{"compound": "unsupported (101) nanosheet comprising 6 cationic layers of t-Hf₀.₅Zr₀.₅O₂ (P42/nmc)", "system": "indexed on a 3.6 × 3.6 × 5.2 Å cell, Hf and Zr in alternate planes, with 2 H2O taken up on each face, doped with 1 Ti for Hf per 45 Å² cell, dopants in the outermost cation layer at the face with the higher vacuum level before doping", "method": "r2SCAN+rVV10", "remark": "not checked against measurements; sensitive to the arrangement of H", "layer-resolved mean bond-vector change on doping, cation layer 1 from the higher-E_vac face of the pristine film [Å]": 0.13, "layer-resolved mean bond-vector change on doping, cation layer 2 from the higher-E_vac face of the pristine film [Å]": 0.08, "layer-resolved mean bond-vector change on doping, cation layer 3 from the higher-E_vac face of the pristine film [Å]": 0.03, "layer-resolved mean bond-vector change on doping, cation layer 4 from the higher-E_vac face of the pristine film [Å]": 0.01, "layer-resolved mean bond-vector change on doping, cation layer 5 from the higher-E_vac face of the pristine film [Å]": 0.01, "layer-resolved mean bond-vector change on doping, cation layer 6 from the higher-E_vac face of the pristine film [Å]": 0.01}
{"compound": "TS2 for the aqueous HF cleavage of the Zr-N bond in the Zr(OH)₃-NHZr(OH)₃ cluster modelling an oxidized Zr nitride surface", "system": "3 further explicit waters, etchant at 1 mol/L, a path on which the metal first binds the new group; at this point: Zr-N breaks", "method": "B3LYP-D4/C-PCM", "Zr–N distance to the leaving group [Å]": 3.378, "imaginary frequency magnitude [cm^-1]": 115}
{"compound": "Si(001) with an overlayer of Si₄O₅N₂", "system": "O vacancy with added H (charge 0; spin moment 1 μB; 0.3 Å into the amorphous Si4O5N2 from the interface; nearest its centre are H at 0.3 Å, Si at 1.5 Å and Si at 2.1 Å) in a stack", "method": "PBEsol on HSE06 geometries", "remark": "atoms' shifts narrowly missed their lab check; one small model of the interface", "defect-induced initial-state O 1s core-level shift for one atom 3.3 Å from the defect center [eV]": -0.01, "defect-induced initial-state Si 2p core-level shift for one atom 3.5 Å from the defect center [eV]": 0.05, "defect-induced initial-state Si 2p core-level shift for one atom 3.6 Å from the defect center [eV]": 0.10, "defect-induced initial-state O 1s core-level shift for one atom 3.6 Å from the defect center [eV]": 0.08, "initial-state Si 2p core-electron binding energy shift (ΔCEBE) induced by the defect on one atom lying 3.7 Å from its centre, the lower in value of 2 classes at that radius [eV]": -0.03, "defect-induced ΔE_B(Si 2p) (initial state, averaged over 2 atoms 3.7 Å from the defect center, higher of 2 distinct values there) [eV]": 0.06}
{"compound": "diamond-structure Ge (Fd-3m) in which Zn replaces 1.56% of the atoms (N_Zn = 6.8×10²⁰ cm⁻³)", "system": "neutral dopants arranged periodically, fixed undoped r2SCAN cell, without spin-orbit interaction, E_c evaluated at L", "method": "DFT-r2SCAN", "remark": "not checked against measurements", "doping-induced shift of the lowest level of the split conduction band edge [eV]": 0.060, "unfolded spectral weight of the lowest component of the split conduction band minimum [%]": 74, "doping-induced shift of the second-lowest level of the split conduction band edge [eV]": 0.263, "spectral weight of the second-lowest level of the split conduction band edge [%]": 15}
{"compound": "non-crystalline In-Zn oxide of metal composition In:Zn = 1:2", "system": "Zn atom (bonded to 5 O; 3.51 Å from the defect) at an O vacancy holding one H (charge -1; as H on metal; the missing O was bonded to 2 In and 2 Zn; nearest metals Zn at 1.9 Å, In at 1.9 Å, Zn at 2.4 Å, In at 2.6 Å and Zn at 3.0 Å)", "method": "HSE06 on r2SCAN geometries", "remark": "such values missed their lab check; a learned potential made the glass; it may ionize in a larger cell; metals trap two of the electrons, and in HSE06 such forms are almost never as stable as charge +1", "QCC C_Q for Zn-67 [MHz]": -16.3}
{"compound": "substitutional S on a Cu site at the metastable Al-terminated θ-CuAl₂(001)/Ta-terminated WC-type TaN(0001) coincidence interface", "system": "substituting for Cu 2.1 Å from the interface plane, one solute atom per 1.08 nm², matched at 3:15 surface cells, rotated by 15°, TaN strained by 0.1% and -3.7%", "method": "DFT-r2SCAN", "remark": "not checked against measurements; an idealized interface, with no sites tried inside the TaN; the clean interface may be only metastable", "segregation energy from its most stable form, off the lattice sites beside an empty Cu site, in bulk CuAl2 (negative if bound) [eV]": -1.19}
{"compound": "non-crystalline Ga-Zn oxide of metal composition Ga:Zn = 1:2", "system": "O atom (neighbours Ga at 1.82 Å (which has 3 O), Zn at 1.97 Å (5 O), Zn at 2.04 Å (4 O); 2.98 Å from the defect) at an O vacancy holding one H (charge 0; as H on metal; the missing O was bonded to 1 Ga and 2 Zn; nearest metals Zn at 1.2 Å, Ga at 1.7 Å, Zn at 2.5 Å, Zn at 3.3 Å and Ga at 3.4 Å)", "method": "LAK on r2SCAN geometries", "remark": "not checked against measurements; a learned potential made the glass; it may ionize in a larger cell; this form is never the stable one in HSE06", "one-third of the trace of the ¹⁷O hyperfine tensor [MHz]": -55.8, "¹⁷O hyperfine tensor eigenvalue closest to zero [MHz]": -44.2, "principal ¹⁷O HFCC (middle in magnitude) [MHz]": -44.6, "principal ¹⁷O HFCC (largest in magnitude) [MHz]": -78.8}
{"compound": "SiCl₂OCH₃* → SiClOCH₃* + Cl* on Si-terminated HfSi(210) (b < c < a)", "method": "harmonic transition-state theory on RPBE//rev-vdW-DF2", "log10 of the forward rate coefficient in s⁻¹ at 200 °C": 12.5, "log10 of the forward rate coefficient in s⁻¹ at 300 °C": 12.5, "log10 of the forward rate coefficient in s⁻¹ at 400 °C": 12.6, "log10 of the site-normalized backward rate constant in s⁻¹ at unit coverages, 300 °C": 10.9}
{"compound": "rutile SnO₂", "system": "Zn_Sn–N_O complex, charge 0, spin 1/2, about C1 symmetry, nucleus: Sn with 6 O at 2.00 to 2.09 Å, 4.67 Å from the atom with the most spin", "method": "DFT-HSE06", "remark": "the isotropic part lacks core polarization", "¹¹⁹Sn isotropic hyperfine parameter [MHz]": 17.0, "axial component b of the tin-119 hyperfine tensor (A∥ = A_iso + 2b) [MHz]": -0.31}
{"compound": "GaN", "system": "Li_Ga–Fe_Ga complex, charge -2, spin 5/2, about Cs symmetry, nucleus: Li with 4 N at 2.03 to 2.08 Å, part of the defect, 3.13 Å from the atom with the most spin", "method": "r2SCAN on HSE06 geometries", "a_iso(⁷Li) [MHz]": 0.54, "anisotropic ⁷Li hyperfine constant b (A∥ = a + 2b) [MHz]": 0.94, "⁷Li quadrupolar coupling constant C_Q [MHz]": -0.06, "local spin population from Voronoi analysis [electrons]": 0.011}
{"compound": "amorphous Ga-Zn oxide (Ga:Zn = 2:1)", "system": "O atom (bonded to 2 Ga and 1 Zn; 2.98 Å from the defect) at an O vacancy (charge +2; the missing O was bonded to 2 Ga and 1 Zn; nearest metals Zn at 2.4 Å, Ga at 2.5 Å, Ga at 2.8 Å, Ga at 2.9 Å and Zn at 3.3 Å)", "method": "DFT-r2SCAN", "remark": "such values missed their lab check; a learned potential made the glass", "NQCC C_Q for ¹⁷O [MHz]": 4.37, "quadrupole asymmetry parameter η": 0.77}
{"compound": "out-diffusion of B at the γ-TiAl(110) surface terminated by Al", "system": "indices of the four-atom cell, 1.5 B atoms/nm², from its most stable site 2.15 to 5 Å deep to that up to 2.15 Å deep", "method": "BEEF-vdW + harmonic transition-state theory on rescaled rev-vdW-DF2 geometries and vibrations", "remark": "not checked against measurements; a whole plane shifted sideways, so it may depend on the slab's size", "decimal logarithm of the rate constant k in reciprocal seconds at 200 °C": -7.7, "decimal logarithm of the rate constant k in reciprocal seconds at 300 °C": -4.0, "decimal logarithm of the rate constant k in reciprocal seconds at 400 °C": -1.4}
{"compound": "amorphous In-Ga oxide (In:Ga = 1:1)", "system": "O atom (bonded to 2 In and 1 Ga; 2.99 Å from the defect) at interstitial H (charge -1; as H on metal; nearest metals Ga at 1.5 Å, Ga at 1.7 Å, Ga at 2.9 Å, In at 3.0 Å and In at 3.3 Å)", "method": "HSE06 on r2SCAN geometries", "remark": "such values missed their lab check; a learned potential made the glass; usually not the lowest form at this charge", "NQCC C_Q for ¹⁷O [MHz]": 5.04}
{"compound": "SiO₂ on (11̄00) GaN", "system": "Ga atom (bonded to 3 N at 1.93 to 1.96 Å; 1.9 Å from the defect's centre; 4.4 Å into the GaN from the interface) (the lower in binding energy of 2 such) at an N vacancy (charge +1; 3.4 Å into the GaN from the interface) in a stack", "method": "HSE06 ΔSCF", "remark": "atoms' shifts narrowly missed their lab check; one small model of the interface", "Ga 2p core-level shift relative to the mean binding energy inside defect-free GaN [eV]": 0.56}
{"compound": "a free-standing (011) film of 8 cation layers cut from polar orthorhombic (Pca21) ZrO2", "system": "polar axis c, with 1 H2O taken up on each face and 1 × (H⁺ taken off on the positive face and H⁺ added on the negative face) per 38 Å² cell", "method": "r2SCAN on r2SCAN+rVV10 geometries", "remark": "not checked against measurements; the bare film is only metastable", "H₂O adsorption energy per cell relative to the bare film (negative = favorable) [eV]": -4.187}
{"compound": "C dangling bond (backed by three C, a C on a Si site of the top layer) with added NH2 near the interface of SiO2 on the polar faces of 4H-SiC (model 4)", "system": "1.1 Å into the 4H-SiC from its (0001) silicon-face interface with SiO₂ (interface 1)", "method": "HISS", "remark": "one site in one model; the site was built around H, so may be tight; a lower structure may be missing; its depth differs with its charge; not checked against measurements", "free-radical NH₂ binding energy (positive for binding), total charge 0 unchanged [eV]": 3.26, "binding energy (positive if bound) relative to a free NH2 radical (Fermi level at mid-gap of 4H-SiC) [eV]": 3.26, "binding energy (positive if bound) relative to a free NH2 radical (Fermi level at the CBM of 4H-SiC) [eV]": 3.26}
{"compound": "reactant complex of the gas-phase protolysis MoH2(EtCp)2 + HCl → MoH2(EtCp)Cl + EtCpH", "system": "singlet; EtCpH: 1-ethylcyclopentadiene", "method": "PW6B95-D3(BJ)//ωB97X-D3(BJ)", "remark": "not checked against measurements", "ΔH(298 K) relative to separated reactants [kJ/mol]": -36.2}
{"compound": "InP", "system": "Sn_In–Be_In complex, lowest-energy configuration for each charge state", "method": "DD-r2SCAN", "lowest eigenvalue of the elastic dipole tensor in charge state 0 (positive for lattice expansion) [eV]": -10.9, "second-largest principal component of the elastic dipole tensor for charge state 0 (positive if the defect expands the lattice) [eV]": -10.8, "highest principal component of the elastic dipole tensor, P_max (charge state 0, positive for expansion of the host) [eV]": -10.5}
{"compound": "non-crystalline Ga-Zn oxide of metal composition Ga:Zn = 1:1", "system": "Zn atom (bonded to 5 O; to 4 O without the defect; 2.66 Å from the defect) at interstitial H (charge -1; as a hydroxyl; nearest metals Zn at 2.5 Å, Ga at 2.6 Å, Ga at 2.6 Å, Zn at 2.7 Å and Zn at 2.9 Å)", "method": "DFT-r2SCAN", "remark": "not checked against measurements; a learned potential made the glass; metals trap two of the electrons; without the cell's charged background, about 0.2 eV higher per unit of positive charge; with the core hole its sign may differ", "initial-state Zn 1s core-level binding energy shift relative to the Zn average in the defect-free film [eV]": -0.32, "initial-state zinc 1s core-electron binding energy minus that of the same atom without the defect [eV]": -0.19}
{"compound": "oxygen vacancy (V_O) close to the interface between amorphous HfO₂ and amorphous SiO₂", "system": "1.3 Å into the amorphous HfO2 from interface 2, total charge +1, reaction: H in the O vacancy → the vacancy + H on a nearby anion", "method": "DFT-r2SCAN", "remark": "one path at one site in one model; only H's modes are counted; not checked against measurements", "ΔE_ZPE‡ (forward, H) [eV]": -0.031, "ZPE correction to the forward barrier (D) [eV]": -0.022, "zero-point vibrational energy correction to the reverse activation barrier, ordinary hydrogen (¹H) [eV]": -0.122, "zero-point energy correction to the reverse barrier for deuterium [eV]": -0.087, "reaction ZPE change, products minus reactants, with ¹H [eV]": 0.092, "difference in zero-point energy between products and reactants, with deuterium [eV]": 0.065}
{"compound": "the aqueous cleavage of the Si-N bond of Si(NH2)F2-N(SiH3)2 (a cluster model of silicon nitride) by F⁻ with NH4⁺", "system": "3 further explicit waters, etchant at 1 mol/L, its parts already together, associative path", "method": "PBE0-D3(BJ)/SMD//B3LYP-D4", "remark": "this method missed its lab check; probably overstates the barrier, as another protonated group would leave first; counts from a minimum that may not be reached; ωB97M-V's Si-N barriers are far below those from measured etch rates", "overall free-energy barrier ΔG‡ (25 °C, largest climb from the reactants or any earlier minimum, even an off-pathway one) [kJ/mol]": 45.6, "log10 of the reaction rate per bond in 1/s from the Eyring equation at 25 °C with the preassociated etchant complex at 1 M": 4.8}
{"compound": "(2×2) reconstruction of clean InAs(111)B", "system": "reaction PH3(g) → PH2* + H* (dissociative adsorption) at two atoms of one trimer (bare As and bare As), 1.92 nm² surface cell", "method": "RPBE//r2SCAN+rVV10", "remark": "r2SCAN+rVV10 missed its lab check on barriers", "activation barrier from the adsorbed state [eV]": 1.89, "TS energy vs. separated reactants [eV]": 2.06, "overall barrier height, largest energy difference between any state and a later, higher one [eV]": 2.06}
{"compound": "Ti–O bond-breaking reaction of Ti(OH)₃-OTi(OH)₃ (TiO₂ cluster model) in water with NH₂OH as the O-nucleophile", "system": "3 additional explicit waters, etchant concentration 1 mol/L, via initial coordination of the entering group to the metal", "method": "ωB97M-V/SMD//B3LYP-D4", "remark": "this method missed its lab check; the metal has fewer neighbors than in many solids, so may react far more easily than its film; the metal may hold too few waters; ωB97M-V's barriers on metals are below measured ones; forms with a further bridge, which can be much lower, were left out", "Gibbs energy of activation at 25 °C taken as the largest increase from the reactants or any preceding minimum [kJ/mol]": 40.7, "log10 of the per-bond transition state theory rate in s⁻¹ at 25 °C in 1 M etchant": 5.7}
{"compound": "gaseous ZnCl(Me-amd)", "system": "name: chloro(N,N'-dimethylacetamidinato)zinc", "method": "G0W0@ωB97X-D3(BJ)//ωB97X-D3(BJ)", "remark": "not checked against measurements", "electron binding energy of occupied level 14, numbered downward from the highest with degenerate levels taken together [eV]": 16.4, "electron binding energy of occupied level 15, numbered downward from the highest with degenerate levels taken together [eV]": 16.8, "electron binding energy of occupied level 16, numbered downward from the highest with degenerate levels taken together [eV]": 17.0, "electron binding energy of occupied level 17, numbered downward from the highest with degenerate levels taken together [eV]": 17.2, "electron binding energy of occupied level 18, numbered downward from the highest with degenerate levels taken together [eV]": 17.2, "electron binding energy of occupied level 19, numbered downward from the highest with degenerate levels taken together [eV]": 17.7}